Simulation summary

wurtzite Ga0.75Sc0.25N with In on 12.5% of the cation sites, stress-free, one quasi-random Ga30Sc12In6N48 cell
functional: HSE06 on r²SCAN+rVV10 geometries
remark: this method missed its lab check
computed band gap (counting any defect levels): 3.2 eV

bilayer of α-In2Se3-type In2S3 (fourfold side down) in AbBcA BaAcB stacking, stacking order: bottom → top, anions: uppercase
functional: LDA
remark: not checked against measurements; rough, as the gap is nearly or fully closed; a layer's own planes slip at some shifts, so it may keep its form only by symmetry; a negative gap means that bands overlap
computed band gap: 0.0 eV

AbA BaB configuration of single-layer WSSe atop single-layer WSe2 with the S face of the S-W-Se sandwich in contact, site order bottom to top, uppercase = anion, coherently strained layers
functional: optB86b-vdW
remark: not checked against measurements
computed band gap: 1.0 eV

polar orthorhombic (Pca21) Hf0.5Zr0.5O2 with Al on 6.25% of the cation sites and W on 3.12% of the cation sites, stress-free, one quasi-random Zr15Hf14Al2WO64 cell
functional: LDA
remark: not checked against measurements
computed band gap (counting any defect levels): 2.6 eV

polar o-ZrO2 with 6.25% of the cations replaced by B and 1.56% of the O sites left vacant as compensation, cell relaxed to zero stress, single Zr30B2O63 SQS, lowest-energy polarization inversion path found with no imposed uniformity, 32 f.u.
functional: HSE06 on r²SCAN+rVV10 geometries
remark: the saddle is unconfirmed
computed band gap (at the transition state): 5.5 eV

tetragonal (P42/nmc) ZrO2 with Cr on 6.25% of the cation sites and compensating vacancies on 1.56% of the O sites, stress-free, one quasi-random Zr30Cr2O63 cell
functional: HSE
remark: not checked against measurements; the tetragonal cell is distorted, and is tetragonal only on average
computed band gap (counting any defect levels): 4.0 eV

polar o-Hf0.5Zr0.5O2 with 6.25% of the cations replaced by Y and 1.56% of the O sites left vacant as compensation, (111) thin film under 0% biaxial strain, one quasirandom Hf15Zr15Y2O63 supercell
functional: HSE06 on r²SCAN+rVV10 geometries
remark: not checked against measurements
computed band gap (counting any defect levels): 4.9 eV

polar o-HfO2 with 3.12% of the cations replaced by Ba and 1.56% of the O sites left vacant as compensation, (001) film, -3% biaxial strain, Hf31BaO63 SQS cell, homogeneous polarization switching via the tetragonal phase
functional: HSE06 on r²SCAN+rVV10 geometries
computed band gap (at the transition state): 5.4 eV